Computed values

With CAM-B3LYP, we obtain for a neutral Se vacancy in ordered PtS₀.₅Se₀.₅ (#115) (32-atom cell) a calculated widest gap near the Fermi level of 3.387 eV and a calculated gap between filled and empty levels of 3.387 eV.

With HSE06+D3(BJ), we obtain for a Sn substitutional on Bi in BiSF (#62) (1 in 8) a calculated widest gap near the Fermi level of 0.980 eV, a calculated gap between filled and empty levels of 0.625 eV, a net spin moment of the cell of 1 μB and a largest spin moment on one atom of 0.199 μB.

With mBEEF, we obtain for a Br substitutional on O (site 4 of 4) in BaH₂I₂O₇ (#15) (1 in 14) a calculated widest gap near the Fermi level of 1.972 eV and a calculated gap between filled and empty levels of 0.702 eV.

With HSE, we obtain for an As substitutional on In in rock salt indium nitride (1 in 16) a calculated widest gap near the Fermi level of 0.293 eV and a calculated gap between filled and empty levels of 0.293 eV. Experimentally, undoped InN (wurtzite, P63mc) has a band gap of 0.69 eV (298 K).

Calculations on In substituting for W in a sheet of WMoS3Se (1 in 6) with GGA-PBEsol yield a calculated widest gap near the Fermi level of 0.743 eV and a calculated gap between filled and empty levels of 0.000 eV.

Calculations on a neutral S vacancy (site 3 of 7) in Hf3TiS7Se (Cm) (36-atom cell) with HSE06+D3(BJ) (remark: doubtful) yield a calculated widest gap near the Fermi level of 1.107 eV.

Calculations on Te substituting for Mg in MgAl2O4 (Cmcm) (1 in 6) with GGA-PBEsol (remark: doubtful) yield a calculated widest gap near the Fermi level of 2.160 eV.

Calculations on cobalt metaborate (#15) with HSE (remark: not the ground state; doubtful) yield a calculated widest gap near the Fermi level of 3.214 eV.